We ran r2SCAN meta-GGA on Y3CuGa2Al3 (#189) and found that its avg. Im ε_inter for λ from 800 to 2500 nm is 32.
We ran r2SCAN+rVV10 on Y4SbTe2Se (#10) and found that its avg. Im ε_inter for λ from 800 to 2500 nm is 15.
When Pa2PI2 (P-3m1) is calculated with r2SCAN+rVV10, the avg. Im ε_inter for λ from 800 to 2500 nm is 12.
We ran r2SCAN meta-GGA on Ti4IrAg (#123) and found that its avg. Im ε_inter for λ from 800 to 2500 nm is 40.
We ran r2SCAN meta-GGA on Hf5Sn3Se (#193) and found that its avg. Im ε_inter for λ from 800 to 2500 nm is 36.
When Y2VCoSi2C (#8) is calculated with r2SCAN meta-GGA, the avg. Im ε_inter for λ from 800 to 2500 nm is 27.
We ran r2SCAN meta-GGA on Ca2NiCuN (#123) and found that its avg. Im ε_inter for λ from 800 to 2500 nm is 19.
When MgPdP (#11) is calculated with r2SCAN meta-GGA, the avg. Im ε_inter for λ from 800 to 2500 nm is 24.
We ran r2SCAN meta-GGA on Sr3Ir2Sn4 (#12) and found that its avg. Im ε_inter for λ from 800 to 2500 nm is 23.
We ran r2SCAN+rVV10 on Y6ZnTe5 (#12) and found that its avg. Im ε_inter for λ from 800 to 2500 nm is 12.
We ran r2SCAN meta-GGA on LaZrCo (#129) and found that its avg. Im ε_inter for λ from 800 to 2500 nm is 25.
We ran r2SCAN meta-GGA on MnZn2Ga (I4/mmm) and found that its avg. Im ε_inter for λ from 800 to 2500 nm is 34.
We ran r2SCAN meta-GGA on Ca2Pt2Al3Sn (#8) and found that its avg. Im ε_inter for λ from 800 to 2500 nm is 29.
When HfPdAs (#189) is calculated with r2SCAN meta-GGA, the avg. Im ε_inter for λ from 800 to 2500 nm is 26.
We ran r2SCAN meta-GGA on VRuIr6 (P4/mmm) and found that its avg. Im ε_inter for λ from 800 to 2500 nm is 81.
We ran r2SCAN meta-GGA on Cu3Ag (#166) and found that its avg. Im ε_inter for λ from 800 to 2500 nm is 3.0.